| crystal | symmetry | case | theory | remark | result |
|---|---|---|---|---|---|
| tetragonal MnTi2V2 | I4/mmm, No. 139 | - | optB86b-vdW | - | density of states within about 0.2 eV of the Fermi level 1.203 states/eV per atom |
| tetragonal Al7Ba2Mg | P-4m2, No. 115 | neutral vacancy on the aluminum sublattice (site 3 of 5), 30-atom cell | DFT-r2SCAN | - | mean outward shift of the defect site's first shell of neighbours 0.042 Å; largest shift of a host atom 0.131 Å |
| MgAuAg3 | Cmcm | (001) surface, 8.1 Å film | DFT-PBEsol | - | surface energy 1.18 J/m² |
| rhombohedral AlGa2Pt4Y | R-3m, No. 166 | substitutional palladium impurity at the platinum site (4-fold site), 1 in 16 | DFT-PBEsol | - | substitution energy 0.41 eV |
| tetragonal Fe7Mn | I4/mmm, No. 139 | (100) face, 3.9 Å film | vdW-DF2 | - | density of states within about 0.2 eV of the Fermi level 1.490 states/eV per atom; spin polarisation near the Fermi level -23.19 %; largest spin moment on one atom 2.688 μB |
| tetragonal Al5Co2Ni2Ru | P4mm, No. 99 | (110) face, 6.2 Å film | DFT-PBEsol | - | mean distance to the nearest neighbour 2.435 Å; distance between the film's outermost nuclei 4.251 Å; shortest distance between two atoms 2.344 Å |
| indium antimonide-IV | Cmcm, No. 63 | substitutional bismuth impurity at the indium site (site 2 of 2), 1 in 12 | DFT-HSE06 | doubtful: it includes the strain energy of another functional's geometry | substitution energy 0.38 eV |
| orthorhombic CrRu3 | Pmmn, No. 59 | (001) face, 9.2 Å film | optB88-vdW | - | work function 4.58 eV |
| Fe-langasite Fe3O14SbSi2Sr3 | - | substitutional zinc impurity at the iron site, 1 in 6 | DFT-HSE06 | not the ground state | calculated widest gap near the Fermi level 2.584 eV; calculated gap between filled and empty levels 0.266 eV; net spin moment of the cell 24 μB; largest spin moment on one atom 4.041 μB |
| Rb2HfCl6 | R-3 | (0001) surface, 11.6 Å film | N12-SX | doubtful: it includes the strain energy of another functional's geometry | surface energy 0.06 J/m² |
| ZrTa2C | Cmmm | (100) surface, 4.8 Å film | DFT-HSE06 | - | calculated band gap 0.00 eV |
| orthorhombic Al11InP2Sb10 | Amm2, No. 38 | - | DFT-HSE06 | doubtful: it includes the strain energy of another functional's geometry | energy of mixing from In6PSb5 and Al6PSb5 in the Pmm2 structure -0.317 meV/atom |
| A15 trimolybdenum silicide | Pm-3n, No. 223 | substitutional tungsten impurity at the silicon site, 1 in 8 | DFT-r2SCAN | - | density of states within about 0.4 eV of the Fermi level 0.554 states/eV per atom |
| orthorhombic Ca2IrRuSn4 | Amm2, No. 38 | substitutional hafnium impurity at the calcium site (next to 3 Ir and 10 Sn), 1 in 8 | r²SCAN+SOC | - | density of states within about 0.4 eV of the Fermi level 0.423 states/eV per atom |
| rhombohedral CdO6Sc2Sn | R3, No. 146 | substitutional zirconium impurity at the scandium site (site 2 of 2), 1 in 8 | DFT-HSE06 | doubtful: it includes the strain energy of another functional's geometry | substitution energy 1.58 eV |
| orthorhombic ordered MoS1.5Te0.5 | Pmm2, No. 25 | neutral vacancy on the molybdenum sublattice (site 4 of 4), 24-atom cell | TM | doubtful: the moment doesn't fit the electron count, so bands are partly filled on this k-mesh | net spin moment of the cell 2.771 μB; largest spin moment on one atom 0.301 μB |